Computed values

[ωB97M-V/SMD//B3LYP-D4 with no outer waters] [Sn(C2H6O7P2)(H2O)3] in aqueous solution, roughly square pyramidal, singlet, ligand bound by 2 phosphoryl O, protonated at alcohol O and phosphoryl O ×2; ligand, in any protonation state: 1-hydroxyethane-1,1-diphosphonate: orbital energy of the HOMO = -9.764 eV, lowest unoccupied molecular orbital (LUMO) energy (state may be diffuse) = 0.684 eV, gas-to-solution transfer energy (continuum solvent model) = -225.7 kJ mol⁻¹, total dipole μ_tot = 20.94 D
[ωB97M-V/SMD//B3LYP-D4 with no outer waters] [Mn(C3H4N2)(H2O)5]2+ (solvent: water), octahedral, sextet, ligand bound by 1 ring N, protonated at ring N; ligand, in any protonation state: pyrazole: orbital energy of the HOMO = -9.600 eV, lowest unoccupied molecular orbital (LUMO) energy (state may be diffuse) = 0.362 eV, gas-to-solution transfer energy (continuum solvent model) = -819.3 kJ mol⁻¹, electric dipole moment with respect to the center of mass = 8.92 D
[ωB97M-V/SMD//B3LYP-D4 with no outer waters] [Fe(NCS)(H2O)5]2+ (solvent: water), octahedral, sextet, ligand bound by 1 N; ligand, in any protonation state: thiocyanate: orbital energy of the HOMO = -9.493 eV, lowest unoccupied molecular orbital (LUMO) energy (state may be diffuse) = -2.522 eV, gas-to-solution transfer energy (continuum solvent model) = -946.6 kJ mol⁻¹, electric dipole moment with respect to the center of mass = 22.84 D
[ωB97M-V/SMD//B3LYP-D4 with no outer waters] aqueous [In(C2H7O7P2)(H2O)4]²⁺, octahedral, singlet, ligand bound by 2 phosphoryl O, protonated at alcohol O and phosphoryl O ×3; ligand, in any protonation state: 1-hydroxyethane-1,1-diphosphonate: orbital energy of the HOMO = -10.580 eV, lowest unoccupied molecular orbital (LUMO) energy (state may be diffuse) = -0.041 eV, gas-to-solution transfer energy (continuum solvent model) = -949.0 kJ mol⁻¹, electric dipole moment with respect to the center of mass = 21.28 D
[ωB97M-V/SMD//B3LYP-D4 with no outer waters] [AuCl2(H2O)2]⁺ in aqueous solution, four-coordinate square planar, total spin 0: orbital energy of the HOMO = -11.300 eV, lowest unoccupied molecular orbital (LUMO) energy (state may be diffuse) = -2.807 eV, gas-to-solution transfer energy (continuum solvent model) = -342.8 kJ mol⁻¹, electric dipole moment with respect to the center of mass = 11.50 D
[ωB97M-V/SMD//B3LYP-D4 with no outer waters] [InF5(H2O)]²⁻(aq), singlet octahedral complex: orbital energy of the HOMO = -11.161 eV, lowest unoccupied molecular orbital (LUMO) energy (state may be diffuse) = 0.462 eV, gas-to-solution transfer energy (continuum solvent model) = -920.4 kJ mol⁻¹, electric dipole moment with respect to the center of mass = 9.02 D
[ωB97M-V/SMD//B3LYP-D4 with no outer waters] [LaF(OH)(H2O)6]⁺ in aqueous solution, distorted dodecahedral, singlet: orbital energy of the HOMO = -10.192 eV, lowest unoccupied molecular orbital (LUMO) energy (state may be diffuse) = 0.346 eV, gas-to-solution transfer energy (continuum solvent model) = -418.0 kJ mol⁻¹, electric dipole moment with respect to the center of mass = 3.21 D
[ωB97M-V/SMD//B3LYP-D4 with no outer waters] [Cu(C2H7NO)(H2O)2]⁺ in aqueous solution, T-shaped, singlet, ligand bound by 1 amine N, protonated at alcohol O; ligand, in any protonation state: ethanolamine: orbital energy of the HOMO = -8.796 eV, lowest unoccupied molecular orbital (LUMO) energy (state may be diffuse) = 0.581 eV, gas-to-solution transfer energy (continuum solvent model) = -267.5 kJ mol⁻¹, electric dipole moment with respect to the center of mass = 5.29 D
[ωB97M-V/SMD//B3LYP-D4 with no outer waters] aqueous [Ni(C2HO4)(H2O)5]⁺, octahedral, triplet, ligand bound by 1 carboxyl O, protonated at carboxyl O; ligand, in any protonation state: oxalate: orbital energy of the HOMO = -10.328 eV, lowest unoccupied molecular orbital (LUMO) energy (state may be diffuse) = 0.457 eV, gas-to-solution transfer energy (continuum solvent model) = -370.2 kJ mol⁻¹, electric dipole moment with respect to the center of mass = 14.67 D
[ωB97M-V/SMD//B3LYP-D4 with no outer waters] [Mn(HO2)(H2O)5]2+ (solvent: water), octahedral, quintet, ligand bound by 1 O, protonated at O; ligand, in any protonation state: peroxide (remark: spin-contaminated): orbital energy of the HOMO = -10.612 eV, lowest unoccupied molecular orbital (LUMO) energy (state may be diffuse) = -1.880 eV, gas-to-solution transfer energy (continuum solvent model) = -936.1 kJ mol⁻¹, electric dipole moment with respect to the center of mass = 9.75 D
[ωB97M-V/SMD//B3LYP-D4 with no outer waters] [MoO(OH)(H2O)4]2+ (solvent: water), distorted octahedron, spin multiplicity 2: orbital energy of the HOMO = -10.350 eV, lowest unoccupied molecular orbital (LUMO) energy (state may be diffuse) = -1.220 eV, gas-to-solution transfer energy (continuum solvent model) = -1037.6 kJ mol⁻¹, electric dipole moment with respect to the center of mass = 12.76 D
[ωB97M-V/SMD//B3LYP-D4 with no outer waters] aqueous [Cu(C4H4O6)(H2O)3], octahedral, doublet, ligand bound by 1 alcohol OH and 2 carboxyl O, protonated at alcohol O and coordinated alcohol O; ligand, in any protonation state: L-tartrate: orbital energy of the HOMO = -9.766 eV, lowest unoccupied molecular orbital (LUMO) energy (state may be diffuse) = -0.571 eV, gas-to-solution transfer energy (continuum solvent model) = -261.7 kJ mol⁻¹, total dipole μ_tot = 22.55 D
[ωB97M-V/SMD//B3LYP-D4 with no outer waters] [Cu(C3H2O4)2(H2O)]²⁻(aq), square pyramidal, doublet, ligand bound by 4 carboxyl O; ligand, in any protonation state: malonate: orbital energy of the HOMO = -9.430 eV, lowest unoccupied molecular orbital (LUMO) energy (state may be diffuse) = 0.086 eV, gas-to-solution transfer energy (continuum solvent model) = -758.0 kJ mol⁻¹, electric dipole moment with respect to the center of mass = 2.07 D
[ωB97M-V/SMD//B3LYP-D4 with no outer waters] aqueous [Hg(C2H7NO)(H2O)3]²⁺, roughly trigonal bipyramidal, singlet, ligand bound by 1 alcohol OH and 1 amine N, protonated at coordinated alcohol O; ligand, in any protonation state: ethanolamine: orbital energy of the HOMO = -10.865 eV, lowest unoccupied molecular orbital (LUMO) energy (state may be diffuse) = -0.336 eV, gas-to-solution transfer energy (continuum solvent model) = -889.9 kJ mol⁻¹, electric dipole moment with respect to the center of mass = 4.73 D
[ωB97M-V/SMD//B3LYP-D4 with no outer waters] [WO2(C6H5O)(OH)(H2O)2] in aqueous solution, distorted octahedral, singlet, ligand bound by 1 phenolic O; ligand, in any protonation state: phenolate: orbital energy of the HOMO = -8.694 eV, lowest unoccupied molecular orbital (LUMO) energy (state may be diffuse) = 0.689 eV, gas-to-solution transfer energy (continuum solvent model) = -170.8 kJ mol⁻¹, total dipole μ_tot = 15.31 D
[ωB97M-V/SMD//B3LYP-D4 with no outer waters] [In(C5H7O2)(H2O)4]2+ (solvent: water), octahedral, singlet, ligand bound by 2 carbonyl O; ligand, in any protonation state: acetylacetonate (remark: a structure keeps a stray imaginary mode): orbital energy of the HOMO = -9.278 eV, lowest unoccupied molecular orbital (LUMO) energy (state may be diffuse) = 0.005 eV, gas-to-solution transfer energy (continuum solvent model) = -884.2 kJ mol⁻¹, electric dipole moment with respect to the center of mass = 10.82 D
[ωB97M-V/SMD//B3LYP-D4 with no outer waters] [Fe(C2O4)(OH)(H2O)3] in aqueous solution, octahedral, sextet, ligand bound by 2 carboxyl O; ligand, in any protonation state: oxalate: orbital energy of the HOMO = -9.982 eV, lowest unoccupied molecular orbital (LUMO) energy (state may be diffuse) = -1.034 eV, gas-to-solution transfer energy (continuum solvent model) = -267.7 kJ mol⁻¹, total dipole μ_tot = 22.82 D
[ωB97M-V/SMD//B3LYP-D4 with no outer waters] aqueous [SeO4]²⁻, tetrahedral, singlet: orbital energy of the HOMO = -9.831 eV, lowest unoccupied molecular orbital (LUMO) energy (state may be diffuse) = 0.981 eV, gas-to-solution transfer energy (continuum solvent model) = -962.5 kJ mol⁻¹, electric dipole moment with respect to the center of mass = 0.00 D
[ωB97M-V/SMD//B3LYP-D4 with no outer waters] aqueous [Ga(OH)(H2O)5]²⁺, octahedral, singlet: orbital energy of the HOMO = -11.111 eV, lowest unoccupied molecular orbital (LUMO) energy (state may be diffuse) = 0.175 eV, gas-to-solution transfer energy (continuum solvent model) = -987.6 kJ mol⁻¹, electric dipole moment with respect to the center of mass = 6.63 D
[ωB97M-V/SMD//B3LYP-D4 with no outer waters] [Hg(NO3)(H2O)5]⁺ in aqueous solution, octahedral, singlet, ligand bound by 1 O; ligand, in any protonation state: nitrate: orbital energy of the HOMO = -10.302 eV, lowest unoccupied molecular orbital (LUMO) energy (state may be diffuse) = -0.330 eV, gas-to-solution transfer energy (continuum solvent model) = -407.1 kJ mol⁻¹, electric dipole moment with respect to the center of mass = 15.71 D
[ωB97M-V/SMD//B3LYP-D4 with no outer waters] aqueous [Mn(NH3)(H2O)5]³⁺ ion, octahedron, 2S+1 = 5: orbital energy of the HOMO = -11.529 eV, lowest unoccupied molecular orbital (LUMO) energy (state may be diffuse) = -2.670 eV, gas-to-solution transfer energy (continuum solvent model) = -1949.4 kJ mol⁻¹, electric dipole moment with respect to the center of mass = 4.31 D
[ωB97M-V/SMD//B3LYP-D4 with no outer waters] [Sn(C5H7O2)(OH)3(H2O)] in aqueous solution, distorted octahedral, singlet, ligand bound by 2 carbonyl O; ligand, in any protonation state: acetylacetonate: orbital energy of the HOMO = -9.286 eV, lowest unoccupied molecular orbital (LUMO) energy (state may be diffuse) = 0.316 eV, gas-to-solution transfer energy (continuum solvent model) = -126.0 kJ mol⁻¹, total dipole μ_tot = 10.04 D
[ωB97M-V/SMD//B3LYP-D4 with no outer waters] aqueous [Si(C2H4NO2)2(OH)2], octahedral, singlet, ligand bound by 2 amine N and 2 carboxyl O; ligand, in any protonation state: glycinate: orbital energy of the HOMO = -10.473 eV, lowest unoccupied molecular orbital (LUMO) energy (state may be diffuse) = 0.779 eV, gas-to-solution transfer energy (continuum solvent model) = -150.3 kJ mol⁻¹, total dipole μ_tot = 8.92 D
[ωB97M-V/SMD//B3LYP-D4 with no outer waters] aqueous [Ge(C3H2O4)(OH)4]²⁻, trigonal bipyramidal, singlet, ligand bound by 1 carboxyl O; ligand, in any protonation state: malonate: orbital energy of the HOMO = -9.537 eV, lowest unoccupied molecular orbital (LUMO) energy (state may be diffuse) = 0.822 eV, gas-to-solution transfer energy (continuum solvent model) = -781.0 kJ mol⁻¹, electric dipole moment with respect to the center of mass = 10.80 D